Computed values

BiSbSTe₂ (C2/m, #12) by PET-OMat-S+D3(BJ) (machine-learned potential) → energy of formation -0.27 eV/atom
HfTiS₄ (Pc, #7) by r²SCAN (remark: doubtful: it includes the strain energy of another functional's geometry) → energy of formation -1.54 eV/atom
Pt₂STe₃ (P3m1, #156) by DFT-LDA (remark: doubtful: it includes the strain energy of another functional's geometry) → energy of formation -0.36 eV/atom
Cs₃RbH₄ (Pm-3m, #221) by GGA-PBEsol → energy of formation -0.19 eV/atom
Hf2S3Se (Cm) by MACE-MPA-0+D3(BJ) (machine-learned potential) → energy of formation -1.62 eV/atom
Si₅C₄Ge (I-4, #82) by GGA-PBEsol (remark: doubtful: it includes the strain energy of another functional's geometry) → energy of formation 0.01 eV/atom
SnSSe (P2₁/m, #11) by PBE+D3(BJ) → energy of formation -0.46 eV/atom
KNi₂In₉ (P6/mmm, #191) by GGA-PBEsol → energy of formation -0.15 eV/atom